Simulation summary

[r2SCAN+rVV10] film of zircon-type ZrSiO4(110) on tetragonal TeO2(101): work of separation = 0.74 J/m², shortest distance across = 2.10 Å, interface dipole = 0.86 eV
[r2SCAN+rVV10] film of hexagonal Zr5Al3C(10-11) on SiC(110) [F-43m] (remark: this method failed a lab check: work of separation): work of separation = 3.42 J/m²
[r²SCAN] amorphous SiO2/largely crystalline HfO2 with an oxide layer of Pa (remark: a learned potential made the glass): threshold shift = -0.263 V, added thickness = 3.316 Å, energy per cation from its crystalline oxide = 0.226 eV
[r2SCAN+rVV10] film of WC-type ZrTe(10-11) on α2-Ti3Al(0001): work of separation = 3.11 J/m², shortest distance across = 2.69 Å, contact potential = -1.14 eV
[r2SCAN+rVV10] Pm-3m ScPt3(100) on C2/c SrGa4O7(110) (remark: this method failed a lab check: work of separation): work of separation = 2.35 J/m²
[r2SCAN with HSE06 band edges] YRh on AlN(0001) (remark: this method failed its lab check): electron barrier = 3.10 eV, hole barrier = 2.50 eV
[r2SCAN+rVV10] film of NaCl-type NdTe(100) on hexagonal AuSn(10-11): work of separation = 1.50 J/m², shortest distance across = 3.16 Å, contact potential = -1.04 eV
[r2SCAN+rVV10 with HSE06 band edges] F-43m SiGe(110) on I-42d ZnGeP2(110): valence offset (film less substrate) = 0.75 eV, conduction offset (film less substrate) = -0.11 eV
[r2SCAN+rVV10] film of AlB2-type YSi2(10-10) on cubic Y3Al5O12(100) (remark: this method failed a lab check: work of separation): work of separation = 1.35 J/m²
[r²SCAN] a-Al2O3 with a Cu3La metal gate (remark: a learned potential made the glass; this method failed a lab check: effective work function on HfO₂): effective work function = 3.427 eV
[r2SCAN+rVV10] film of rock-salt GdSb(100) on rhombohedral NaYS2(10-14) (remark: this method failed a lab check: work of separation): work of separation = 0.49 J/m²
[r2SCAN+rVV10] CuAu(101) bonded to ZnO(11−20): spacing = 2.13 Å
[r²SCAN] a-Tm0.8Y0.2O1.5 on top of GaN (remark: a learned potential made the glass): insulator density = 8.178 g/cm³, insulator's optical permittivity = 3.770
[r2SCAN with HSE06 band edges] Nb/InP(110) Schottky junction (remark: this method failed a lab check: a barrier's change between two contacts on one III–V crystal; this method failed a lab check: a barrier's change between two nitrides or other such compounds on Si or Ge): electron barrier = 0.44 eV, hole barrier = 0.90 eV
[r2SCAN+rVV10 with HSE06 band edges] orthorhombic GeS(001)/cubic RbI(100) interface: valence offset (film less substrate) = 1.07 eV, conduction offset (film less substrate) = -1.85 eV
[dielectric-dependent PBE0] a-Dy0.6Hf0.4O1.7 on top of GaN (remark: a learned potential made the glass; 4f levels left out): computed insulator gap = 6.061 eV
[r2SCAN with HSE06 band edges] Hf5Si3 on GaN(0001) (remark: this method failed its lab check): electron barrier = 1.29 eV, hole barrier = 1.86 eV
[r2SCAN+rVV10 with HSE06 band edges] Pm-3n Nb3Sn(110) on F-43m BP(110) (remark: this method failed a lab check: a barrier's change between two metals on one substrate): electron barrier = 0.58 eV, hole barrier = 1.37 eV
[r2SCAN+rVV10] film of cubic InSb(110) on monoclinic Cu2SiSe3(010): work of separation = 0.49 J/m², shortest distance across = 2.60 Å, interface dipole = -0.51 eV
[r²SCAN] Fe in the W matrix (T = 600 K): free energy of segregation to grain boundaries = -0.873 eV, segregation energy at the deepest site = -1.184 eV, volume added per dissolved atom = -3.056 Å³
[r²SCAN] LaPt2/AlP(110) Schottky junction: interface energy = 0.49 J/m²
[r2SCAN with HSE06 band edges] a-Al2O3 with a crystalline Pt metal gate (remark: a learned potential made the glass; doubtful): hole barrier = 2.72 eV
[r2SCAN+rVV10] film of monoclinic ZnSiO3(110) on cubic BP(110): work of separation = 1.26 J/m², shortest distance across = 1.46 Å, interface dipole = 0.79 eV
[r2SCAN+rVV10] C2/m Ga4GeO8(20-1) on P63/mmc BaAgP(0001): work of separation = 0.83 J/m², shortest distance across = 2.58 Å, interface dipole = 3.51 eV
[r2SCAN+rVV10] Fm-3m ZrN(100) on P-3m1 Cs2PtC2(11-20) (remark: this method failed a lab check: work of separation): work of separation = 0.70 J/m²
[r2SCAN+rVV10] film of cubic Si(110) on tetragonal AgGaS2(110): work of separation = 1.65 J/m², shortest distance across = 2.16 Å, interface dipole = 0.08 eV
[r2SCAN with HSE06 band edges] In/BP(110) Schottky junction (remark: this method failed a lab check: a barrier's change between two contacts on one III–V crystal; this method failed a lab check: a barrier's change between two nitrides or other such compounds on Si or Ge): electron barrier = 1.45 eV, hole barrier = 0.50 eV
[r2SCAN+rVV10] Re(0001) on LaAlO3(10−10) (rhombohedral perovskite structure) (remark: this method failed a lab check: a work of adhesion's change between two substrates): work of separation = 1.18 J/m², work of adhesion (at most twice the metal's surface energy) = 1.18 J/m², contact angle = 129 degrees
[HSE06 + spin-orbit coupling] Ga0.5In0.5P/In0.1875Ga0.8125As0.3125P0.6875 interface (substrate: AlAs(110)): electron barrier from the first layer into the second = -0.054 eV, hole barrier from the first layer into the second = -0.227 eV, computed first layer's gap = 1.923 eV, computed second layer's gap = 1.641 eV
[r²SCAN] S in place of Si at the interface of CoSi2(001) on Si(001), with half a plane of Co, 1.69×10¹⁴ per cm² (remark: another sort of site lies lower; the contact is strongly strained; a lone dopant may differ; an idealized interface; this method failed its lab check): segregation energy (from the interior of Si) = -1.46 eV, segregation energy (from the interior of CoSi2) = -1.07 eV, partition energy (inside CoSi2 less inside Si) = -0.40 eV
[HSE06] tetragonal CdSnP2(101)/tetragonal CdGeAs2(101) interface, coincidence cell 2 (remark: not checked against measurements): valence offset (film less substrate) = -0.44 eV, conduction offset (film less substrate) = 0.31 eV
[r2SCAN+rVV10 with HSE06 band edges] R-3m YOF(0001) on I-42d CuAlS2(101): valence offset (film less substrate) = -2.73 eV, conduction offset (film less substrate) = 0.80 eV